Simulation summary

compound  symmetry  functional  calculated E_g^dir [eV]
K2O  Pnma  HSE06  3.616